Computed values

Ba12Hf6Zr5TiO36 (P-3m1) by DFT (r2SCAN) => static dielectric constant 56.2
indium nitride (InN) (P6_3mc), (21-30) surface by DFT (r2SCAN) => surface energy 1.60 J/m²
Cs2SSe2 (Pmc2_1) by DFT (r2SCAN) => net magnetic moment 0.00 μB per atom
Cs2SbBr6 (Fm-3m) by r2SCAN+rVV10 => theoretical band gap 0.00 eV
NO5Ta2Y (P2_1) by DFT (r2SCAN) => volume 12.3 Å³ per atom
CaGe4Li3Mg (Amm2) by DFT (r2SCAN) => shear modulus 29 GPa, Young's modulus 71 GPa
Cs2BeSnTe4 (C2/c), temperature: 300 by DFT (r2SCAN) => lattice thermal conductivity along c at 300 K by the Boltzmann equation in r2SCAN 0.21 W/(m K)
C7V8 (Fm-3m) by DFT (r2SCAN) => formation energy -0.56 eV per atom
ZrNb2ON4 (Cmc21) by SCAN => density 5.47 g/cm³
O11Sc2Si4 (P2_1/c) by DFT (r2SCAN) => formation energy -3.25 eV per atom
CoFeNi6 (Fm-3m) by DFT (r2SCAN) => net magnetic moment 1.19 μB per atom
AlF6LiMg (P321) by DFT (r2SCAN) => electronic permittivity by r2SCAN 1.97
Cs6Ge6MgTl6 (R-3) by hybrid DFT (HSE06) => theoretical least direct gap 1.22 eV, theoretical band gap with spin-orbit coupling 1.19 eV
AlB6LiY (Pmma) by DFT (r2SCAN) => net magnetic moment 0.00 μB per atom
HfZrN2 (P63/mmc), spin-orbit: if heavy by the bands' velocities (r2SCAN, with PBEsol's spin-orbit correction) => plasma energy in r2SCAN, with any correction for spin-orbit coupling 1.68 eV
Be2MgO8V2(01-11) surface (P-3) by DFT (r2SCAN) => surface energy 0.55 J/m²